DFT results

Within HSE06 hybrid DFT, gamma-MgH$_{2}$ in Pbcn is found to have a total magnetic moment per atom of 0.00 μB per atom.
half-Heusler TiRhSn was studied in r2SCAN meta-GGA, where its total magnetic moment per atom equals 0.33 μB per atom.
Rb$_{2}$CaXeO$_{6}$ in Fm$\bar{3}$m was studied in DFT (PBE), where its total magnetic moment per atom equals 0.00 μB per atom.
Gd$_{4}$Ag$_{15}$In$_{5}$ intermetallic in P3m1 was studied in r2SCAN meta-GGA (remark: the magnetic order is undecided), where its total magnetic moment per atom equals 0.00 μB per atom.
KNdTe$_{4}$ (potassium neodymium telluride) in P4/nbm was studied in DFT (PBE) (remark: 4f moments left out), where its total magnetic moment per atom equals 0.00 μB per atom.
Within r²SCAN+rVV10, BaAlSi (barium aluminum silicide) in P$\bar{6}$m2 is found to have a total magnetic moment per atom of 0.00 μB per atom.
Within r²SCAN+rVV10, KAlTe$_{2}$ (potassium aluminum telluride) in I4/mcm is found to have a total magnetic moment per atom of 0.00 μB per atom.
Within r2SCAN meta-GGA, NaLiBe$_{2}$As$_{2}$ (sodium lithium beryllium arsenide) in P4/nmm is found to have a total magnetic moment per atom of 0.00 μB per atom.
Ca2Tb3GaSi2 in Cmcm was studied in r2SCAN meta-GGA (remark: 4f moments left out; the magnetic order is undecided), where its total magnetic moment per atom equals 0.01 μB per atom.
the calcium thorium molybdenum oxide CaThMo₂O₆ in Pmn2₁, orthorhombic was studied in r2SCAN meta-GGA, where its total magnetic moment per atom equals 0.00 μB per atom.
AcBiPo in I4/mmm was studied in r2SCAN meta-GGA, where its total magnetic moment per atom equals 0.00 μB per atom.
TlInP$_{2}$S$_{6}$ in P$\bar{3}$1c was studied in r²SCAN+rVV10, where its total magnetic moment per atom equals 0.00 μB per atom.
Within HSE06+D3, MgI$_{2}$ (magnesium iodide) in I$\bar{4}$2d is found to have a total magnetic moment per atom of 0.00 μB per atom.
Within r²SCAN+U, MnScF$_{6}$ (manganese scandium fluoride) in C2/c (remark: the magnetic order is undecided) is found to have a total magnetic moment per atom of 0.50 μB per atom.
MnRhGa intermetallic in P6$_{3}$/mmc was studied in r2SCAN meta-GGA (remark: the magnetic order is undecided), where its total magnetic moment per atom equals 1.29 μB per atom.
Within r2SCAN meta-GGA, CaMnSi (calcium manganese silicide) in Pnma is found to have a total magnetic moment per atom of 0.00 μB per atom.
NbMnCo2As2 in I-42d was studied in DFT (PBE), where its total magnetic moment per atom equals 0.67 μB per atom.
Within DFT (PBE), LiBaAlSb$_{2}$ (lithium barium aluminum antimonide) in P2/m is found to have a total magnetic moment per atom of 0.00 μB per atom.
KCuIn$_{2}$Se$_{4}$ (potassium copper indium selenide) in Cc was studied in r2SCAN meta-GGA, where its total magnetic moment per atom equals 0.00 μB per atom.
Within DFT (PBE), Rb$_{2}$PtSe$_{2}$ (rubidium platinum selenide) in Immm is found to have a total magnetic moment per atom of 0.00 μB per atom.
Within r²SCAN+U+rVV10, FeRuCl$_{6}$ (iron ruthenium chloride) in P312 is found to have a total magnetic moment per atom of 0.00 μB per atom.
Sr$_{3}$Mn$_{4}$Si$_{2}$As$_{2}$ in I4/mmm was studied in r2SCAN meta-GGA, where its total magnetic moment per atom equals 0.00 μB per atom.
Within r2SCAN meta-GGA, Ir3Si in P4/mbm is found to have a total magnetic moment per atom of 0.00 μB per atom.
KCrF3 in I4/mcm was studied in r²SCAN+rVV10, where its total magnetic moment per atom equals 0.00 μB per atom.